Simulation summary

CuAlP₂Se₆ (R3) by r2SCAN+rVV10 -> hole mass (in the ab plane) 0.76 m_e, hole mass (along c) 25 m_e
Ca₂RhPd₃Ge₄ (P-4m2) by r2SCAN meta-GGA -> reflectance (450 nm) 50 %, reflectance (550 nm) 64 %, reflectance (633 nm) 65 %, reflectance (650 nm) 64 %
VRhPt (C2/m) by r2SCAN meta-GGA -> calculated band gap with spin-orbit coupling 0.00 eV
Li₂CrO₂ (Immm) by r2SCAN+U shifted to the HSE06 gap -> onset of direct absorption at 1 per μm 3.56 eV, calculated onset above band gap 0.19 eV, onset of direct absorption at 10 per μm 3.66 eV, direct absorption at 589 nm 0.00 per μm, efficiency of an ideal solar cell 0.5 μm thick by direct absorption 1.1 %
CrMoO4 (Cmmm) by r2SCAN+U -> mean Bader basin volume (Cr) 7.7 Å³, mean Bader basin volume (Mo) 9.4 Å³, mean Bader basin volume (O) 11.6 Å³
monoclinic NdPO₄ by r2SCAN shifted to the HSE06 gap -> refractive index at long wavelengths 1.78, electronic permittivity 3.17, refractive index at 589 nm 1.80, birefringence at long wavelengths 0.051, birefringence at 589 nm 0.054, Abbe number 66; vs measured: refractive index 1.86 (monazite, at 589 nm, greatest principal value, natural mineral)
Rb₂CaH₄ (I4/mmm) by r2SCAN shifted to the HSE06 gap -> onset of direct absorption at 1 per μm 4.43 eV, calculated onset above band gap 0.00 eV, onset of direct absorption at 10 per μm 4.46 eV, direct absorption at 589 nm 0.00 per μm, efficiency of an ideal solar cell 0.5 μm thick by direct absorption 0.0 %
ScHfGe₄ (Amm2) by r2SCAN meta-GGA -> plasma frequency 4.39 eV, rms Fermi velocity 7.19 ×10⁵ m/s, resistivity times mean free path 19.7 ×10⁻¹⁶ Ω m², lowest plasma frequency 2.89 eV, highest plasma frequency 5.20 eV, resistivity times mean free path along best axis 14.8 ×10⁻¹⁶ Ω m²
Mg₂Ga₂Al₃ (C2/m) by r2SCAN meta-GGA -> mean Bader charge (Mg) 1.56 e, mean Bader charge (Ga) -1.82 e, mean Bader charge (Al) 0.17 e
Pt₃Cu₂Au (P-3m1) by r2SCAN meta-GGA -> calculated band gap with spin-orbit coupling 0.00 eV
Ca₂MgSnN (P4/mmm) by r2SCAN meta-GGA -> states at the Fermi level 0.34 per eV per atom
Zr₄CoN₂ (Cmcm) by r2SCAN meta-GGA -> quadrupole coupling size (N) 0.171 MHz, highest NQR line (N) 0.132 MHz
CuSnIrS4 (Imma) by r2SCAN meta-GGA -> r2SCAN gap without the coupling 0.92 eV
Ga₆(BO₃)₅F₃ (P6₃/m) by r2SCAN meta-GGA -> calculated least direct gap 5.44 eV
Ba₆PtAu (P-31c) by r2SCAN meta-GGA -> net moment 0.06 μB/atom
BaY₂ZnS₅ (I4/mcm) by r2SCAN meta-GGA -> elastic constant (C11) 112 GPa, elastic constant (C12) 55.4 GPa, elastic constant (C13) 42.6 GPa, elastic constant (C33) 140 GPa, elastic constant (C44) 39.6 GPa, elastic constant (C66) 43.2 GPa
ScPd2Au2 (C2/m) by r2SCAN meta-GGA -> volume 16.7 Å³/atom
CaAuAl (P-62m) by r2SCAN meta-GGA -> interband ε2 (0.5 eV) 93, interband ε2 (0.75 eV) 55, interband ε2 (1 eV) 24, interband ε2 (1.25 eV) 18, interband ε2 (1.5 eV) 12, interband ε2 (2 eV) 11
SrAgInSn₂ (I-4m2) by r2SCAN meta-GGA -> resistivity times mean free path along worst axis 39.2 ×10⁻¹⁶ Ω m²
Mg2PdIn5 (Cmcm) by r2SCAN meta-GGA -> reflectance (450 nm) 83 %, reflectance (550 nm) 83 %, reflectance (633 nm) 84 %, reflectance (650 nm) 84 %
BaRh₂Si₂ (I4/mmm) by r2SCAN meta-GGA -> field gradient Vzz (Ba) -12.5 ×10²¹ V/m², field gradient's asymmetry (Ba) 0.00, quadrupole coupling size (Ba) 71.5 MHz, highest NQR line (Ba) 35.8 MHz, field gradient Vzz (Rh) 1.38 ×10²¹ V/m², field gradient's asymmetry (Rh) 0.00
Sr₃SeO₆ (R-3) by r2SCAN meta-GGA -> mean Bader charge (Sr) 1.61 e, mean Bader charge (Se) 2.91 e, mean Bader charge (O) -1.29 e
C₁₈H₁₆F₄N₂ (P-1) by r2SCAN+rVV10 -> hole mass (at 15° from the normal to the ab plane) 2.6 m_e, hole mass (at 19° from a) 9.4 m_e, hole mass (at 20° from [110]) 24 m_e
Eu3MnAlS7 (P63) by r2SCAN meta-GGA -> electrons per atom (filled shells, S 3p) 4.7, band centre from the Fermi level (filled shells, S 3p) -2.58 eV
ScIrPdAl (F-43m) by r2SCAN meta-GGA -> reflectance (450 nm) 33 %, reflectance (550 nm) 41 %, reflectance (633 nm) 48 %, reflectance (650 nm) 50 %
FrSbBrF₃ (P-1) by r2SCAN meta-GGA -> electron mass (at 14° from a) 0.67 m_e, electron mass (at 17° from the normal to the ac plane) 0.99 m_e, electron mass (at 15° from the normal to the ab plane) 3.1 m_e
Sr₂AuIn₂ (C2/m) by r2SCAN meta-GGA -> elastic constant (C11) 55.8 GPa, elastic constant (C12) 33.2 GPa, elastic constant (C13) 27.7 GPa, elastic constant (C22) 63.6 GPa, elastic constant (C23) 35.3 GPa, elastic constant (C33) 63.0 GPa
YAgSnS3 (Pnma) by r2SCAN meta-GGA -> electrons per atom (filled shells, Ag 4d) 9.8, band centre from the valence band top (filled shells, Ag 4d) -3.88 eV, electrons per atom (filled shells, Y 4d) 1.8, electrons per atom (filled shells, Sn 5s) 1.9, band centre from the valence band top (filled shells, Sn 5s) -5.28 eV, electrons per atom (filled shells, Sn 5p) 1.6
ordered In₀.₈₇₅Al₀.₁₂₅Sb (F-43m) by HSE06 hybrid DFT -> calculated band gap 0.59 eV
MnPdSi (Pnma) by r2SCAN meta-GGA -> net moment 1.09 μB/atom
AgAuSn₂ (P2₁/m) by r2SCAN meta-GGA -> interband ε2 (3 eV) 11, interband ε2 (5 eV) 4.3
Rb₃CeBi₂Se₆ (C2/m) by HSE06 hybrid DFT -> calculated band gap 2.64 eV